First-principles data

reactant complex of the gas-phase reaction Ru(C2H5)Cp(CO)2 + SiCl(OSiH3)3 → Ru(C2H5)Cl(CO)2 + Si(OSiH3)3(cyclo[CHCHCHCHCH]), singlet; second reactant: a molecular model of a chloride; surface modeled: silica
functional: ωB97X-D3(BJ)
entropy difference ΔS vs. free reactants (298 K, 1 bar): -201.9 J/(mol K)
Hirshfeld charge of the first reactant fragment: 0.04 e